Calculated properties

Task: estimate the GGA-PBEsol result for a sheet of W2MoS6.
Answer: electron effective mass 0.40 m_0

Task: estimate the RPBE result for AgNa3S2 in Ibam (-0.5% biaxial strain in the (001) plane).
Answer: electron effective mass 0.38 m_0

Task: estimate the LDA result for trigonal LiNbO3 (at 3 GPa) (remark: doubtful).
Answer: electron effective mass 1.06 m_0

Task: estimate the GGA-PBEsol result for Cd4HgTe5 in Imm2 (+1.5% uniaxial strain along [100]) (remark: doubtful: the gap is so narrow that the bands may be inverted).
Answer: electron effective mass 0.03 m_0

Q: What does GGA-PBEsol give for LaAlO3 in Imma (+1% uniaxial strain along [001])?
A: The electron effective mass is 0.65 m_0.

Task: estimate the LDA result for a 2D form of GeTe (remark: doubtful).
Answer: electron effective mass 0.08 m_0

Q: What does GGA-PBE give for GeO8Si3 in C2/m (+0.5% biaxial strain in the (100) plane)?
A: The electron effective mass is 0.41 m_0.

Q: What does GGA-PBEsol give for AgKO in I4/mmm (+3% shear strain between [110] and [001])?
A: The electron effective mass is 0.55 m_0.